DFT results

At the HSE06 hybrid DFT level, cubic La3Cu3Sb4 in I-43d (P = 6 GPa) shows a calculated energy band gap of 0.47 eV. At the r2SCANh level, PbS3 in P21/m (at 3 GPa) (remark: doubtful) shows a calculated energy band gap of 0.34 eV. At the GFN1-xTB (tight binding) level, tetragonal Si3Ge7 in I-4m2 (uniaxial strain ∥ [100]: +1.6%) (remark: doubtful: the gap is so narrow that the bands may be crossed or inverted) shows a calculated energy band gap of 0.06 eV. According to r2SCAN-L, orthorhombic HfRuGe in Ima2 has a calculated energy band gap of 0.00 eV. According to HSE06 hybrid DFT, rhombohedral SrCO3 in R32 has a calculated energy band gap of 6.38 eV. At the DFT-LDA level, monoclinic C2F6Se in P21/m shows a calculated energy band gap of 2.83 eV. According to DFT-LDA, CsAgS3 in C2/c (+2% biaxial strain in the (001) plane) has a calculated energy band gap of 1.47 eV. At the r2SCAN+D3(BJ) level, 1T-PtSe2 in P-3m1 (+1.8% shear strain between [1-100] and [11-20]) shows a calculated energy band gap of 0.00 eV. In the lab, PtSe2 (1T, P-3m1) shows a band gap of 0.62 eV (film, bilayer, scanning tunneling spectroscopy). According to HSE06 hybrid DFT, monoclinic MgCo2AsP in Cm has a calculated energy band gap of 0.00 eV. At the r2SCAN meta-GGA level, rhombohedral Sc3C2 in R-3m (P = 10 GPa) shows a calculated energy band gap of 0.00 eV. At the r2SCAN+rVV10 level, tetragonal HfPd in P4/nmm (ε_biax = -3% in the (110) plane) shows a calculated energy band gap of 0.00 eV. According to r2SCAN meta-GGA, monoclinic ZnTa2O6 in C2 (ε_biax = -2.4% in the (001) plane) has a calculated energy band gap of 4.53 eV. When unstrained ZnTa2O6 (Pbcn) is measured, the band gap is 4.36 eV. At the DFT (PBEsol) level, trigonal Pt2In3 in P-3m1 shows a calculated energy band gap of 0.00 eV. According to HSE06+D3, trigonal Ga3AlTeSe3 in P3m1 (ε_biax = +1.5% in the (0001) plane) has a calculated energy band gap of 1.08 eV. At the HSE03 level, cubic Sr3MgO4 in Pm-3m shows a calculated energy band gap of 3.22 eV. According to HSE06 hybrid DFT, tetragonal V5WRu4 in P4/mmm has a calculated energy band gap of 0.00 eV. According to PBEsol+U, anatase-type ZrO2 has a calculated energy band gap of 3.89 eV. As measured, ZrO2 (phase not stated) has a band gap of 6.0 eV (298 K). According to evGW@r2SCAN, rhombohedral CdMgSeTe in R3m has a calculated energy band gap of 2.45 eV. At the rVV10 level, monoclinic Ga4Se3S in Cm (Cm chemical order, 44% hetero-pairs) shows a calculated energy band gap of 0.50 eV. At the evGW0@r2SCAN level, LiSr2AgP2 in P-6m2 shows a calculated energy band gap of 1.05 eV. According to r2SCAN meta-GGA, Y6IrSe12 in R-3 (remark: doubtful: two programs disagree under PBEsol) has a calculated energy band gap of 0.00 eV. At the DFT-LDA level, hexagonal Fe6AlGaB in P-6 (nonmagnetic calculation) shows a calculated energy band gap of 0.00 eV. According to r2SCAN meta-GGA, Ti5Ir6Cu in Immm has a calculated energy band gap of 0.00 eV. According to AM05, orthorhombic PdPt2AgO6 in Cmmm (ε_biax = +2.4% in the (001) plane) has a calculated energy band gap of 0.00 eV.